rhombohedral ScRbO<sub>2</sub> [R-3m] by DFT-r2SCAN → lattice contribution to the thermal conductivity at 300 K, maximized over direction (Boltzmann equation, r2SCAN functional) 9.84 W m⁻¹ K⁻¹
monoclinic Ti<sub>4</sub>LiO<sub>8</sub> [Cm] by Meep, on r²SCAN → WGP extinction ratio at 248 nm 37.4 dB, TM transmittance of the wire-grid polarizer at 248 nm 44 %
triclinic ZrCa<sub>4</sub>N<sub>4</sub> [P-1] by DFT-r2SCAN → modulus of rigidity 44 GPa, modulus of elasticity 113 GPa
orthorhombic Ti<sub>3</sub>O<sub>3</sub>N<sub>2</sub> [Cmcm] by Boltzmann equation in the hybrid HSE06 → wave-like tunneling fraction of κ<sub>L</sub> at 300 K from the Boltzmann transport equation with HSE06 6.00 %, lattice thermal conductivity anisotropy ratio κ<sub>max</sub>/κ<sub>min</sub> at 300 K (BTE, HSE06) 1.24, HSE06 lattice thermal conductivity along the least conductive direction at 300 K 8.90 W m⁻¹ K⁻¹, HSE06 mean relative line width of the phonon modes at 300 K from the Peierls-Boltzmann equation 2.80 %, direction-averaged lattice thermal conductivity κ<sub>lat</sub> at 300 K from the HSE06 phonon BTE 10.31 W m⁻¹ K⁻¹
hexagonal BaZnBO<sub>3</sub>F(0001) surface [P-6] by r²SCAN+rVV10 → specific surface energy 0.8 J m⁻²
tetragonal NbCoO<sub>4</sub> [I4<sub>1</sub>md], temperature: 300 by r²SCAN+rVV10 → lattice thermal conductivity κ<sub>L</sub> in the c direction at 300 K from the phonon BTE with the r2SCAN functional 11.14 W m⁻¹ K⁻¹, increase in lattice thermal conductivity on isotopic purification at 300 K (dispersion-corrected r2SCAN) 0.07 %
monoclinic Tc<sub>2</sub>Y<sub>2</sub>C<sub>3</sub> [C2/m] by anisotropic Eliashberg theory in r²SCAN → superconducting transition temperature from anisotropic Eliashberg theory in r2SCAN, including any correction for spin-orbit coupling 1.3 K
monoclinic ordered Mg<sub>0.25</sub>Zn<sub>0.75</sub>O [Cm] by DFT-HSE06 → a-axis lattice thermal conductivity at 300 K (BTE, HSE06) 30.70 W m⁻¹ K⁻¹, κ<sub>ph</sub>,b (300 K, HSE06 BTE) 36.54 W m⁻¹ K⁻¹, HSE06 κ<sub>ph</sub>(300 K) along the crystallographic c axis from the Peierls–Boltzmann equation 30.70 W m⁻¹ K⁻¹, Λ<sub>50</sub> at 300 K (phonon BTE, HSE06) 159.1 nm, isotropic average of κ<sub>l</sub> at 300 K in the absence of isotopic disorder (HSE06 Boltzmann transport calculation) 35.06 W m⁻¹ K⁻¹, fractional four-phonon scattering rate Γ<sub>4</sub>/Γ<sub>tot</sub> of heat-carrying phonons at 300 K from the HSE06 Boltzmann transport equation (BTE) 7.0 %
rhombohedral Fe<sub>3</sub>MnSi<sub>4</sub> [R3] by DFT-r2SCAN → maximum on-site magnetic moment 2.23 Bohr magnetons, magnetisation μ<sub>0M</sub> 0.68 T, spin polarization ratio at the Fermi energy (absolute value) 80 %, energy change from FM to the most stable non-FM ordering 12 meV per magnetic atom
orthorhombic Pt<sub>5</sub>BaGe<sub>2</sub> [Immm] by DFT-r2SCAN → net magnetic moment μ 0.0 Bohr magnetons per atom
tetragonal Hg<sub>3</sub>Ca<sub>5</sub>(112) surface [I4/mcm] by DFT-r2SCAN → electron work function 2.8 eV
Y2Au2In [P4/mbm] by DFT-r2SCAN → rms group velocity of electrons at the Fermi energy 4.65 10⁵ m/s
trigonal TaTiN [P3m1] by DFT-r2SCAN → net magnetic moment μ 0.0 Bohr magnetons per atom
monoclinic SnSrGeO<sub>5</sub> [C2/c] by DFT-r2SCAN → volume 14 Å3/atom
monoclinic Co<sub>3</sub>CsO<sub>6</sub> [C2/m] by DFT-r2SCAN → net magnetic moment μ 0.0 Bohr magnetons per atom
InSbSe3 [Pnma], (001) surface by r²SCAN+rVV10 → specific surface energy 0.2 J m⁻²
Ga2GeO5 [I41/amd], temperature: 300, mass of: O, mass: 4.0 by Boltzmann equation in r²SCAN, with O's mass set to 4 → r2SCAN Boltzmann-transport lattice thermal conductivity κ<sub>lat</sub> at 300 K, averaged over x, y and z, with the mass of one element artificially changed 6.21 W m⁻¹ K⁻¹, maximum directional κ<sub>L</sub> at 300 K from the r2SCAN phonon Boltzmann transport equation with one element's mass modified 8.05 W m⁻¹ K⁻¹, smallest principal component of the lattice thermal conductivity tensor at 300 K from the Boltzmann transport equation with r²SCAN and a modified mass for one element 2.53 W m⁻¹ K⁻¹, lattice thermal conductivity anisotropy κ<sub>max</sub>/κ<sub>min</sub> at 300 K with one element's mass changed (BTE, r2SCAN) 3.19, r2SCAN BTE isotope-pure κ<sub>ph</sub> at T = 300 K, averaged over directions, with one element assigned a different mass 6.26 W m⁻¹ K⁻¹, average phonon linewidth-to-frequency ratio at 300 K from the r2SCAN Boltzmann transport equation with the mass of one element modified 3.26 %
KNdO2 [R-3m] by DFT-r2SCAN → lattice contribution to the thermal conductivity at 300 K, maximized over direction (Boltzmann equation, r2SCAN functional) 8.16 W m⁻¹ K⁻¹
AgZnInTe3 [C222], temperature: 900, bands: hse06, carriers: electrons, doping: 19 by AMSET without the carriers' screening of phonons (r²SCAN's bands fitted to HSE06's, with spin-orbit coupling) → ratio of POP to total scattering rate for electrons in the pristine crystal at T = 900 K 92 %, polar optical phonon scattering rate of electrons in the pure crystal at 900 K 60.7 per ps, thermoelectric power from AMSET for 10¹⁹ electrons/cm³ at 900 K -182 uV/K
Mg2GeS4 [Pnma] by r²SCAN+rVV10 → ρ<sub>calc</sub> 2.91 g/cc, decomposition energy ΔE<sub>d</sub> (compound minus competing phases) -39 meV per atom, cohesive energy 4.04 eV atom⁻¹
D022 Ga<sub>3</sub>Ta by DFT-r2SCAN → current spin polarization (I<sub>maj</sub> − I<sub>min</sub>)/(I<sub>maj</sub> + I<sub>min</sub>) 0.00 %, smallest unscreened plasma frequency for any polarisation direction 2.36 eV, maximum plasma frequency over all directions 2.41 eV, electron mean free path–resistivity product λρ_0 44.8 10⁻¹⁶ Ω m², best-axis ρλ product 38.8 10⁻¹⁶ Ω m², ρλ figure of merit along the least favorable axis 48.5 10⁻¹⁶ Ω m²
Y6WO12 [R-3] by DFT-r2SCAN → high-frequency dielectric constant ε<sub>∞</sub> 4.21, lowest zone-center optical phonon frequency 113 cm-1, maximum phonon frequency ω<sub>max</sub> at Γ (with NAC) 796 cm-1
Zn3Sn2O7 [Cmc21] by AMSET without the carriers' screening of phonons (r²SCAN's bands fitted to HSE06's, with spin-orbit coupling) → hole mobility at 900 K (AMSET) 0.0 cm²/Vs, (S²σ)_max for hole doping (AMSET, T = 900 K) 1.0 μW/(cm K²), p-type Seebeck coefficient S (10¹⁹ cm⁻³, 900 K, AMSET) 613 uV/K, dimensionless figure of merit at 900 K, optimized over hole concentration, for an assumed phonon thermal conductivity 0.09, AMSET hole mobility along the second-best axis at 900 K 0.0 cm²/Vs, hole POP scattering rate at 900 K (undoped crystal) 1697.9 per ps
orthorhombic ZnBiCsTe<sub>3</sub> [Cmcm] by r²SCAN+rVV10 → E<sub>f</sub> -0.7 eV atom⁻¹